Simulation summary

Compound; Space group; System; Method; Result
ordered Cd0.25Hg0.75S0.25Te0.75; Pmm2; -; r2SCAN; "density 7.141 g/cc; mean NN distance 2.714 Å; unit-cell edge length a 4.530 Å; unit-cell parameter b 9.075 Å; unit-cell parameter c 6.386 Å; average distance from the Cd site to its 4 nearest neighbors 2.727 Å"
MnCo3Al2Ga2; P4/mmm; P4/mmm order with 25% unlike pairs; PBEsol; "density 7.569 g/cc; mean NN distance 2.461 Å; unit-cell edge length a 2.813 Å; unit-cell parameter c 23.57 Å"
PdGe3P4; I-42m; -; r2SCAN; "density 4.663 g/cc; mean NN distance 2.325 Å; unit-cell edge length a 5.430 Å; unit-cell parameter c 10.83 Å; average distance from the Ge site to its 4 nearest neighbors 2.366 Å"
Hf5C4Se; R-3m; -; r2SCAN; "density 12.17 g/cc; mean NN distance 2.324 Å; unit-cell edge length a 3.353 Å; unit-cell parameter c 42.85 Å; average distance from the Se site to its 6 nearest neighbors 2.793 Å"
Ga2AlPTe3; Cm; -; r2SCAN; "density 4.927 g/cc; mean NN distance 2.495 Å; unit-cell edge length a 13.58 Å; unit-cell parameter b 4.068 Å; unit-cell parameter c 7.169 Å; angle β between the conventional lattice vectors a and c 99.00 degrees"
CsKSF6; P312; -; HSE06; "density 2.668 g/cc; mean NN distance 2.069 Å; unit-cell edge length a 6.240 Å; unit-cell parameter c 5.871 Å; average distance from the S site to its 6 nearest neighbors 1.846 Å"
W2ReS4Te2; P3m1; -; rev-vdW-DF2; "density 8.511 g/cc; mean NN distance 2.526 Å; unit-cell edge length a 3.233 Å; unit-cell parameter c 20.20 Å; average distance from the Re site to its 6 nearest neighbors 2.719 Å"
MnPtS2; R-3m; -; PBEsol; "density 8.756 g/cc; mean NN distance 2.245 Å; unit-cell edge length a 3.084 Å; unit-cell parameter c 21.70 Å; average distance from the Pt site to its 2 nearest neighbors 2.252 Å"
RbFeCl3; Pm-3m; +0.75% uniaxial strain along [001]; PBEsol; "density 3.580 g/cc; mean NN distance 2.628 Å; minimum first-shell coordination distance d_min of Rb 3.426 Å; d_max from Rb to its first coordination shell 3.443 Å; mean transverse strain ε_trans -0.215 %"
Ca2LaAuSe4; Cmmm; -; HSE06; "density 5.727 g/cc; mean NN distance 2.904 Å; unit-cell edge length a 8.051 Å; unit-cell parameter b 12.39 Å; unit-cell parameter c 4.255 Å; average distance from the Au site to its 6 nearest neighbors 2.974 Å"
Hf3V3GeSi2; P-62m; -; r2SCAN; "density 9.213 g/cc; mean NN distance 2.620 Å; unit-cell edge length a 6.956 Å; unit-cell parameter c 3.515 Å; average distance from the V site to its 12 nearest neighbors 2.875 Å"
C20H28Cl2O4; P21/c; -; rVV10; "density 1.380 g/cc; mean NN distance 1.196 Å; unit-cell parameter b 13.79 Å; unit-cell parameter c 11.21 Å; angle β between the conventional lattice vectors a and c 112.0 degrees; first-shell ⟨d⟩ at the Cl site 1.751 Å"
ordered Ba3Hf0.5Ti1.5O7; Amm2; -; r2SCAN; "density 6.477 g/cc; mean NN distance 2.184 Å; unit-cell edge length a 5.721 Å; unit-cell parameter b 5.721 Å; unit-cell parameter c 21.46 Å; average distance from the Ti site to its 6 nearest neighbors 2.001 Å"
BaPdF5; Immm; -; r2SCAN; "density 4.272 g/cc; mean NN distance 2.066 Å; unit-cell edge length a 4.390 Å; unit-cell parameter b 6.715 Å"
CuSnF6; I4/m; -; PBEsol; "density 4.104 g/cc; mean NN distance 1.936 Å; unit-cell edge length a 5.404 Å; unit-cell parameter c 8.209 Å; average distance from the Sn site to its 6 nearest neighbors 1.985 Å"
Pd5Hg; C2/m; -; PBEsol; "density 13.25 g/cc; mean NN distance 2.768 Å; unit-cell edge length a 4.824 Å; unit-cell parameter b 8.355 Å; unit-cell parameter c 4.831 Å; angle β between the conventional lattice vectors a and c 109.5 degrees"